- Al1 Na1 Se2 [No. 122]: GW (G₀W₀@HSE06) calculated band gap 4.58 eV
- Cu4 Ga4 Sr1 [No. 87], (101) surface, 7.9 Å slab: HSE06 calculated band gap 0.00 eV
- Co1 Fe3 Ni6 [No. 11], (010) surface, 4.0 Å slab: WC calculated band gap 0.00 eV
- Mg1 Pd2 Zr1 [No. 225], (110) surface, 11.4 Å slab: HSE06 calculated band gap 0.00 eV
- Ba6Sr8Ca [R-3]: sX-LDA calculated band gap 0.00 eV
- ScZr2N3 [P-3m1], (10-10) surface, 11.1 Å film: TM calculated band gap 0.00 eV
- Mg2 O8 Si1 Sn1 Zn2 [No. 12]: PBEsol calculated band gap 1.88 eV
- Ga1 Pd1 Rh1 Zn1 [No. 216], (110) surface, 4.2 Å slab: HSE06 calculated band gap 0.00 eV
- Hf2 N8 Sc3 Ti3 [No. 12]: HLE17 calculated band gap 0.00 eV
- Ga1 O4 Rh1 [No. 109], (110) surface, 11.2 Å slab: HISS (remark: doubtful) calculated band gap 0.23 eV
- Ca1 Ga2 Ni2 [No. 139], (100) surface, 4.1 Å slab: HSE06 calculated band gap 0.00 eV
- actinium oxybromide (AcOBr) [No. 129], (100) surface, 10.7 Å slab: PBEsol calculated band gap 3.70 eV